When a (11-20) slab of alpha-lithium aluminate (R-3m) (t<sub>film</sub> = 5.6 Å) is calculated with r2SCAN, the surface energy is 2.20 J/m².
We ran SevenNet-0 (machine-learned potential) on a (0 1 0) slab of orthorhombic Ta<sub>2</sub>ZrC<sub>3</sub> (Immm) (t<sub>film</sub> = 4.6 Å) and found that its surface energy is 1.43 J/m².
We ran PBE on a (11-20) slab of trigonal ordered CaZnS<sub>1.5</sub>Se<sub>0.5</sub> (P3m1) (t<sub>film</sub> = 10.4 Å) and found that its surface energy is 0.28 J/m².
We ran LDA on the (0001) surface of α-quartz SiO2 (P3221) (12.7 Å film) (remark: doubtful: it includes the strain energy of another functional's geometry) and found that its surface energy is 2.55 J/m². Measurements on SiO2 (quartz, P3121) find a mean surface energy of 0.78 J/m² (powder).
We ran PET-MAD-S 1.6 (machine-learned potential) on a (1 0 0) slab of tetragonal ZnSrNF (P4/nmm) (t<sub>film</sub> = 3.7 Å) and found that its surface energy is 0.76 J/m².
We ran PBEsol on the (100) surface of VCoB2 (I-4m2) (7.4 Å film) and found that its surface energy is 4.08 J/m².
We ran PET-OMAD-S (machine-learned potential) on a (1 1 0) slab of orthorhombic LiSi<sub>2</sub>N<sub>3</sub> (Cmc2<sub>1</sub>) (t<sub>film</sub> = 13.8 Å) and found that its surface energy is 1.75 J/m².
When a (11-20) slab of hexagonal Cr<sub>2</sub>CO (P-6m2) (t<sub>film</sub> = 5.4 Å) is calculated with PBE (remark: doubtful), the surface energy is 1.86 J/m².
When a (11-20) slab of rhombohedral PdRuSi<sub>4</sub> (R-3m) (t<sub>film</sub> = 6.1 Å) is calculated with MACE-MPA-0 (machine-learned potential), the surface energy is 1.12 J/m².
When the (010) surface of M'-YTaO4 (P2/c) (5.4 Å film) is calculated with PBE (remark: doubtful: it includes the strain energy of another functional's geometry), the surface energy is 0.55 J/m².
When a (1 1 1) slab of cubic dicalcium silicide (t<sub>film</sub> = 8.3 Å) is calculated with r2SCAN+D3(BJ) (remark: doubtful: it includes the strain energy of another functional's geometry), the surface energy is 0.64 J/m².
When the (110) surface of Nb3Mo4 (C2/m) (9.2 Å film) is calculated with PBE, the surface energy is 3.00 J/m².
When a (1 0 0) slab of orthorhombic ordered Ge<sub>0.5</sub>Si<sub>0.5</sub>O<sub>2</sub> (Cmmm) (t<sub>film</sub> = 12.3 Å) is calculated with PBE, the surface energy is 0.96 J/m².
When the (001) surface of FeCo5 (P2/m) (6.0 Å film) is calculated with EAM (force field), the surface energy is 1.96 J/m².
When a (10-10) slab of trigonal Zr<sub>3</sub>CN<sub>2</sub> (P-3m1) (t<sub>film</sub> = 8.5 Å) is calculated with PET-OMAD-S (machine-learned potential), the surface energy is 3.03 J/m².
When a (0 1 0) slab of rhombohedral ordered Sn<sub>0.5</sub>Ge<sub>0.5</sub>Se<sub>0.5</sub>Te<sub>0.5</sub> (R3m) (t<sub>film</sub> = 8.4 Å) is calculated with optB88-vdW (remark: doubtful: it includes the strain energy of another functional's geometry), the surface energy is 0.39 J/m².
When a (3 1 1) slab of cubic magnesium (Mg) (Fm-3m) (t<sub>film</sub> = 6.8 Å) is calculated with EAM (force field), the surface energy is 0.45 J/m². Experiment gives Mg (P63/mmc) a mean surface energy of 0.79 J/m².
We ran LDA on a (11-20) slab of rhombohedral MoTiNH (R3m) (t<sub>film</sub> = 7.4 Å) (remark: doubtful: it includes the strain energy of another functional's geometry) and found that its surface energy is 2.85 J/m².
When a (0 1 0) slab of monoclinic Sn<sub>2</sub>GeSeTe<sub>2</sub> (P2<sub>1</sub>/m) (t<sub>film</sub> = 8.7 Å) is calculated with PW91 (remark: doubtful: it includes the strain energy of another functional's geometry), the surface energy is 0.25 J/m².
When a (1 1 0) slab of tetragonal Al<sub>3</sub>Rh (P4/mmm) (t<sub>film</sub> = 4.0 Å) is calculated with r2SCAN (remark: doubtful: it includes the strain energy of another functional's geometry), the surface energy is 1.60 J/m².
We ran PBEsol on a (1 1 0) slab of orthorhombic TiGeSi (F222) (t<sub>film</sub> = 6.3 Å) and found that its surface energy is 1.86 J/m².
We ran LDA on the (100) surface of TiIrSi2 (P21/m) (9.2 Å film) (remark: doubtful: it includes the strain energy of another functional's geometry) and found that its surface energy is 1.34 J/m².
When a (0 0 1) slab of C49-titanium disilicide (t<sub>film</sub> = 12.5 Å) is calculated with PET-OMat-S (machine-learned potential), the surface energy is 1.64 J/m².
When the (001) surface of B20 NiSi (P213) (6.8 Å film) is calculated with PBEsol (remark: doubtful: it includes the strain energy of another functional's geometry), the surface energy is 1.37 J/m².